4H-SiC, complex formed by B on the C site and Ge on the Si site, 4H polytype, charge 0, spin 1/2, on the hexagonal site of Si and the quasi-cubic site of C, about C1 symmetry, nucleus: Si with 4 C at 1.88 to 1.89 Å, 4.81 Å from the atom with the most spin by PBEsol on HSE06 geometries (remark: rough, as it's sensitive to the k-mesh; the isotropic part lacks core polarization) -> isotropic ²⁹Si hyperfine coupling a 5.56 MHz, axial ²⁹Si hyperfine coupling b (A∥ = a + 2b) -2.38 MHz
gas-phase ligand exchange Ir(cod)Cp + AlH3 → IrH(cod) + AlH2Cp, cod: 1,5-cyclooctadiene by ωB97X-D3(BJ) -> transition-state entropy at 298 K and 1 bar (relative to the separated reactants, singlet path, step 1 of 2) -164.9 J/(mol K), zero-point contribution to the transition-state enthalpy (relative to the separated reactants, singlet path, step 1 of 2) 6.4 kJ/mol
amorphous gallium-zinc oxide (2:1 Ga:Zn), O atom (of a hydroxyl; neighbours Ga at 1.89 Å (which has 4 O), Zn at 2.09 Å (4 O), Zn at 2.45 Å (5 O); H at 0.990 Å; 0.99 Å from the defect) at interstitial H (charge -1; as a hydroxyl; nearest metals Ga at 2.2 Å, Ga at 2.2 Å, Zn at 2.4 Å, Ga at 2.9 Å and Ga at 3.1 Å) by DFT-r2SCAN (remark: not checked against measurements; a learned potential made the glass; metals trap two of the electrons; without the cell's charged background, about 0.2 eV higher per unit of positive charge; with the core hole its sign may differ) -> initial-state O 1s binding-energy shift (relative to its element's mean in the defect-free film) 0.45 eV, initial-state O 1s binding-energy shift (relative to the same atom without the defect) 0.71 eV
amorphous indium-gallium oxide (1:5 In:Ga), O atom (bonded to 1 In and 2 Ga; 3.66 Å from the defect) at an O vacancy (charge 0; the missing O was bonded to 1 In and 2 Ga; nearest metals Ga at 1.6 Å, Ga at 2.1 Å, In at 2.2 Å, Ga at 3.0 Å and Ga at 3.3 Å) by DFT-r2SCAN (remark: not checked against measurements; a learned potential made the glass; with the core hole its sign may differ) -> initial-state O 1s binding-energy shift (relative to its element's mean in the defect-free film) 0.15 eV, initial-state O 1s binding-energy shift (relative to the same atom without the defect) -0.22 eV
sapphire (Al2O3), complex formed by Mg on the Al site and an Al vacancy, lowest-energy structure taken separately for each charge by DFT-r2SCAN (remark: the pair may not be bound; the supercell may bias an open shell's anisotropy; not checked against measurements) -> slope of the formation energy with tensile biaxial strain in the (001) plane (charge -3, Fermi level at the valence band top) -440 meV/%, slope of the formation energy with tensile strain under uniaxial stress along [100] (charge -3, Fermi level at the valence band top, minimum over orientations) -172 meV/%, slope of the formation energy with tensile strain under uniaxial stress along [100] (charge -3, Fermi level at the valence band top, maximum over orientations) -133 meV/%
In-substituted rutile TiO2 (16-f.u. supercell, 2 In_Ti, 1 oxygen vacancy), stress-free P1 cell, most stable atomic arrangement found, axes from the ideal rutile unit cell (a ≤ b) by r2SCAN+rVV10 (remark: not checked against measurements; the rutile cell can't hold a distortion that may lower it) -> lattice constant a 4.621 Å, lattice constant b 4.635 Å, lattice constant c 3.011 Å, volume per formula unit 32.23 Å³, largest deviation of a cell angle from 90° 1.8 degrees
H-terminated Si(110) except at the reaction site, reaction Si2H6(g) → SiH3* + SiH3* (dissociative adsorption) at two top atoms that face each other across a trough (bare Si and bare Si), 1.25 nm² surface cell by transition-state theory on r2SCAN+rVV10 (remark: this method missed its lab check on barriers; a barrierless path may exist) -> log10 of the rate of crossing the barrier in s⁻¹ (from the gas at 1 Torr, per free site, 400 °C) 0.3, log10 of the rate of crossing the barrier in s⁻¹ (from the gas at 1 Torr, per free site, 600 °C) 0.9, log10 of the rate of crossing the barrier in s⁻¹ (from the gas at 1 Torr, per free site, 800 °C) 1.3, log10 of the rate of crossing the barrier in s⁻¹ (from the gas at 1 Torr, per free site, 1000 °C) 1.6, log10 of the rate constant of crossing the barrier in s⁻¹ (from the adsorbed state, 400 °C) 7.9, log10 of the rate constant of crossing the barrier in s⁻¹ (from the adsorbed state, 600 °C) 8.7
H3PO4-promoted aqueous-phase hydrolysis of the Si-O linkage in the Si(OH)3-OSi(OH)2F cluster representing SiO2, 3 additional explicit water molecules, 1 M etchant, associative mechanism by LC-ωPBE-D3(BJ)/SMD//B3LYP-D4 (remark: this method missed its lab check) -> Gibbs energy of the reactant complex relative to the separated reactants (25 °C) 4.0 kJ/mol, Gibbs energy of the first transition state relative to the separated reactants (Si-O forms, 25 °C) 60.3 kJ/mol, Gibbs energy of the intermediate relative to the separated reactants (adduct, 25 °C) 55.5 kJ/mol, Gibbs energy of the second transition state relative to the separated reactants (Si-O breaks and 2 H transfers, 25 °C) 64.9 kJ/mol, Gibbs energy of the product complex relative to the separated reactants (25 °C) 25.4 kJ/mol
SiHI2 adsorbed on the Co/Si-terminated (100) surface of CoSi precovered with 3.2 Me-amd per nm², 1.56 nm² cell, Me-amd: N,N'-dimethylacetamidinate by rev-vdW-DF2 (remark: the layer has a lower arrangement that the search missed) -> shortest bond from adsorbate Si to surface Co 2.20 Å, longest I-Si bond length within the adsorbate 2.70 Å, Si-H bond length within the adsorbate 1.50 Å
GaAs (gallium arsenide) (F-43m, cubic), interstitial F at the core of the 90° Shockley partial dislocation with As core atoms, Burgers vector 1/6⟨112⟩, line along ⟨110⟩, glide plane (111), core structure: glide set, with the double-period reconstruction, one defect per 16.0 Å of line by HSE06 on r2SCAN geometries (remark: the same calculation in r2SCAN missed its lab check in Si; includes the potential of a charged line, which depends on the cell) -> binding energy to the dislocation (positive if they attract, charge -1) 1.00 eV
amorphous 1:3:6 indium-gallium-zinc oxide, O atom (bonded to 1 In and 2 Ga; 3.25 Å from the defect) at an O vacancy (charge 0; the missing O was bonded to 1 In, 1 Ga and 2 Zn; nearest metals Zn at 1.6 Å, Zn at 1.7 Å, In at 2.2 Å, Ga at 2.4 Å and Zn at 2.8 Å) by DFT-r2SCAN (remark: such values missed their lab check; a learned potential made the glass) -> quadrupole coupling C_Q of ¹⁷O 4.99 MHz, field-gradient asymmetry η 0.42
interfacial Ni in the Ir(111)/SiO2(0001) coincidence interface (crystalline SiO2, α-quartz structure, O-terminated), Γ = 1/0.83 atoms/nm², 13:4 interface supercell, twisted by 13.9°, SiO2 lattice strained -0.4% and -0.4% by RPBE (remark: not checked against measurements; an idealized interface, with no sites tried inside the SiO2; the partner has distorted; may depend strongly on the coverage) -> segregation energy from a substitutional site in bulk Ir (negative if bound) (most stable site) -0.78 eV
β-Ga2O3 (C2/m), Li on Ga's site next to Si on Ga's site, charge +1, spin 1, on the Ga site with 4 O at a mean 1.84 Å and the Ga site with 4 O at a mean 1.84 Å, about C1 symmetry, nucleus: Ga with 6 O at 1.93 to 2.07 Å, 2.03 Å from the atom with the most spin by r2SCAN on HSE06 geometries (remark: the isotropic part lacks core polarization; in a test radical the isotropic part was over 25% off the all-electron value) -> isotropic ⁶⁹Ga hyperfine coupling a -33.1 MHz, axial ⁶⁹Ga hyperfine coupling b (A∥ = a + 2b) -0.54 MHz
GaAlAs2 (P-4m2) with Cd on 6.25% of the Al sites (6.8×10²⁰ cm⁻³), ordered alloy, periodic array of neutral dopants, at the undoped r2SCAN lattice, no spin-orbit coupling by HSE06 on r2SCAN geometries (remark: not checked against measurements) -> shift on doping of the lowest level into which the valence band edge splits -0.629 eV, spectral weight of the lowest level into which the valence band edge splits 7 %, shift on doping of the second-lowest level into which the valence band edge splits 0.142 eV, spectral weight of the second-lowest level into which the valence band edge splits 90 %
gas-phase adduct of InF3 with CH3CH2OH preceding protonolysis to In(CH3CH2O)F2 and HF, singlet state by r2SCAN-D4//ωB97X-D3(BJ) (remark: not checked against measurements) -> enthalpy at 298 K relative to the separated reactants -116.8 kJ/mol
(0001)-oriented β-Si3N4 covered by NH2 and NH species at respective areal densities of 6.0 and 6.0 per nm², etch step (*N)Si(OH)3 + H2O(g) + H2O(g) → *NH + H2O(g) + Si(OH)4(g) (H2O breaking the last Si-N back bond, with a second H2O as the proton's relay; once the site has reacted with 2 H2O), 1.50 nm² surface cell by r2SCAN+rVV10 -> highest occupied level of the slab (before the step, relative to vacuum) -4.63 eV, lowest unoccupied level of the slab (before the step, relative to vacuum) -0.66 eV, highest occupied level of the slab (after the step, with any gaseous product gone, relative to vacuum) -4.28 eV, lowest unoccupied level of the slab (after the step, with any gaseous product gone, relative to vacuum) -0.56 eV